Compound	Space group	Case	Method	Remark	Result
CaLa7Bi7TeO32	P1	-	DFT (r2SCAN)	-	shear modulus 49 GPa; E-modulus 129 GPa
Ti4Al2Bi	Fmmm	-	DFT (r2SCAN)	-	E$_{form}$ -0.2 eV/atom
Tl$_2$GeO$_3$	P2$_1$2$_1$2$_1$, #19	-	DFT (r2SCAN)	-	E$_{form}$ -1.3 eV/atom
GeAs2Se	Pmc21	-	optB86b-vdW	-	net magnetic moment μ 0.0 μ_B/atom
Pb$_2$Sc$_6$N$_3$S$_2$	P$\bar{3}$m1, #164	-	DFT (r2SCAN)	-	mean atomic volume 17 A^3/atom
(0001) MgRe$_2$N$_4$ surface	P$\bar{3}$m1, #164	-	DFT (r2SCAN)	-	E$_{surf}$ 0.1 J/m2
Sc17SnSe18S18	P1	-	DFT (r2SCAN)	-	mean atomic volume 22 A^3/atom
ScZr$_4$N$_5$	I4/m, #87	-	DFT (r2SCAN)	-	E$_{form}$ -2.0 eV/atom
Ta3NbW2Re4	I4/mmm	-	DFT (r2SCAN)	-	mean atomic volume 16 A^3/atom
VReSi4	C2/m, No. 12	(11-2) slab	DFT (r2SCAN)	-	workfunction 4.3 eV
KSnIBr2	Pnma	-	DFT (r2SCAN)	-	B$_0$ 16 GPa
(01$\bar{1}$8) YTa$_3$C$_4$ surface	R$\bar{3}$m, #166	-	DFT (PBEsol)	-	workfunction 3.5 eV
SrSb(HTeO$_6$)(OH)F	P2$_1$/c, #14	-	DFT (r2SCAN)	-	mass density 4.85 g/cc; signed distance to the hull of all other phases (positive above) 26 meV/atom; E$_{coh}$ 4.18 eV/atom
La$_5$CSb$_3$	P6$_3$/mcm, #193	-	DFT (r2SCAN)	-	mass density 6.66 g/cc; signed distance to the hull of all other phases (positive above) -15 meV/atom; E$_{coh}$ 5.00 eV/atom; total DOS at the Fermi energy 0.61 per eV per atom
RhTi$_4$Te$_{10}$	C2/m, #12	-	r2SCAN+rVV10	-	shear modulus 17 GPa; E-modulus 44 GPa
(21$\bar{3}$0) Ni$_6$Ge$_2$B surface	P$\bar{6}$2m, #189	spin-unpolarized	DFT (r2SCAN)	-	E$_{surf}$ 1.9 J/m2
MnFe4NiAl4	R3m	-	DFT (r2SCAN)	-	net magnetic moment μ 1.3 μ_B/atom
Gd3Cu5	Cmcm	elements: metals	DFT (r2SCAN)	another defect is cheaper	formation energy E$_f$ of the most favorable swap defect between two different elements 2.27 eV
MgScInSe4	Imma	-	r2SCAN+rVV10	-	E$_{form}$ -1.4 eV/atom
Ni$_8$PdPt$_3$Ir$_4$O$_{32}$	P2, #3	-	DFT (r2SCAN)	-	computed VBM–CBM gap 0.0 eV
VNiP	Pnma	-	DFT (r2SCAN)	-	mass density 6.67 g/cc; signed distance to the hull of all other phases (positive above) -38 meV/atom; E$_{coh}$ 5.07 eV/atom; total DOS at the Fermi energy 0.50 per eV per atom
Ca$_3$CdO$_4$	C2/m, #12	-	hybrid DFT (HSE06)	-	net magnetic moment μ 0.0 μ_B/atom
MgPt3O6	Cmmm	-	DFT (r2SCAN)	-	mean atomic volume 11 A^3/atom
(0 1 1) Ag$_3$CuS$_3$ surface	P2$_1$/m, #11	-	DFT (r2SCAN)	-	workfunction 5.4 eV